{"compound": "1T-PtSSe", "method": "optB88-vdW", "remark": "doubtful: it includes the strain energy of another functional's geometry", "formation energy [eV/atom]": -0.41}